Computed values

When the (101) surface of AuY2S in Cmcm is calculated with DFT (r2SCAN), the electron work function is 3.06 eV.

We ran G0W0 with spin-orbit coupling on Pb3TiO6 in Cmc21 and found that its computed energy band gap is 2.19 eV.

We ran hybrid DFT (HSE06) on YSb3Te6 in P21/m and found that its computed energy band gap is 0.71 eV.

When the (10-1) surface of NbHf2C2 in C2/c is calculated with DFT (r2SCAN), the γ_surf is 2.01 J/m^2.

We ran DFT (r2SCAN) on Fe2ThSiC in Cmcm and found that its bulk modulus K is 144 GPa.

We ran r2SCAN+rVV10 on In3Cu2La3 in C2/m and found that its computed energy band gap is 0.00 eV.

We ran r2SCAN+rVV10 on the (100) surface of SnZrS3 in Pnma and found that its γ_surf is 0.33 J/m^2.

We ran DFT (r2SCAN) on CoU2Ge2 in C2/m and found that its volumetric mass density is 11.66 g/cm³, its energy relative to competing phases is 37 meV/atom, its atomisation energy per atom is 5.04 eV/atom and its electronic density of states at the Fermi level N(E_F) is 0.82 per eV per atom.

When BeCu2SiTe4 in I-42m is calculated with DFT (r2SCAN), the cell volume per atom is 25.1 Å3/atom.

When Ca5Ge3O11 in P-1 is calculated with DFT (r2SCAN) (remark: without LO-TO splitting), the highest Γ-point phonon frequency is 822 cm-1.

We ran r2SCAN+rVV10 on RbHgSbSe3 in P21/c and found that its heat of formation is -0.63 eV/atom.

We ran DFT (r2SCAN) on the (130) surface of Cu3Er2RbSe5 in Cmcm and found that its γ_surf is 0.37 J/m^2.

We ran RPBE on the (130) surface of Nb3SiC in Cmcm and found that its RPBE adsorption energy of H is -0.94 eV.

When ordered In0.875Ga0.125As in F-43m is calculated with HSE06 with spin-orbit coupling where it matters, averaged at 300 K, over all directions, the average hole effective mass (HSE06) is 0.46 m0.

We ran RPBE on Ga2Cu9Ca in I4_1/amd (compare: mixture) and found that its GGA-RPBE atomic volume is 14.86 Å3/atom and its RPBE formation energy is -0.122 eV/atom.

We ran DFT (r2SCAN) on the (11-20) surface of InGdO3 in P6_3cm (remark: on (11−20), nearest to In and O) and found that its r2SCAN E_act for H2_ads dissociation is 0.65 eV, its activation barrier E_a for dissociative adsorption of H2(g) calculated with the r2SCAN functional is 0.514 eV and its r2SCAN TS energy for H2 dissociation relative to the gas-phase molecule and clean surface is 0.51 eV.

When the (1-10) surface of Ag5Al4 in P-1 is calculated with DFT (r2SCAN), the γ_surf is 0.97 J/m^2.

When CuAg2SbS4 in I-4 is calculated with r2SCAN+rVV10, the cell volume per atom is 22.1 Å3/atom.

When Al7In24BN32 in P1 is calculated with r2SCANh, the cell volume per atom is 14.0 Å3/atom.

We ran DFT (r2SCAN) on RuMoNb3 in Cmcm and found that its magnetic moment per atom is 0.00 Bohr magnetons per atom.

When the (111) surface of PdTi3 in Pm-3n is calculated with DFT (r2SCAN), the electron work function is 3.53 eV.

We ran RPBE on the (110) surface of CuReHf2 in Fm-3m and found that its RPBE adsorption energy of H is -0.844 eV.

We ran DFT (r2SCAN) on TaTiSi in Fddd and found that its elongation of the Wulff shape is 1.01, its ECS flatness is 1.098, its dominant facet family's share of the equilibrium crystal shape (ECS) area is 23 %, its mean surface energy of the equilibrium morphology is 2.55 J/m^2, its E_form (5 nm NP) is -0.368 eV/atom and its Wulff shape sphericity Ψ is 0.96.

When Hf2RbSb3O12 in R-3c is calculated with DFT (r2SCAN), the volumetric mass density is 5.00 g/cm³, the energy relative to competing phases is 172 meV/atom and the atomisation energy per atom is 5.24 eV/atom.

When the (101) surface of BiErO3 in Ibca is calculated with r2SCAN+rVV10, the γ_surf is 0.93 J/m^2.

We ran DFT (r2SCAN) on Ni4Zr4Ge7 in I4/mmm (spin polarization neglected) and found that its cell volume per atom is 15.3 Å3/atom.

We ran DFT (r2SCAN) on ErFe3Ge2 in P63/mmc (remark: 4f moments left out; the magnetic order is undecided) and found that its magnetic moment per atom is 0.00 Bohr magnetons per atom.

We ran DFT (r2SCAN) on the (10-1) surface of ZnNaGe in P2_1/c and found that its γ_surf is 0.50 J/m^2.

When NbPrNaKO5 in P4/nmm is calculated with hybrid DFT (HSE06) (remark: 4f levels left out), the computed smallest direct gap is 4.82 eV and the computed SOC-corrected band gap is 4.82 eV.

We ran DFT (LDA) on Pb31GeSe32 in R3m and found that its volumetric mass density is 8.54 g/cm³ and its energy relative to competing phases is 5 meV/atom.

We ran DFT (r2SCAN) on the (110) surface of SrMg4Sn2 in P42/mnm and found that its γ_surf is 0.73 J/m^2.

When Mg3TeO6 in R-3 is calculated with DFT (r2SCAN), the r2SCAN high-frequency relative permittivity is 3.12.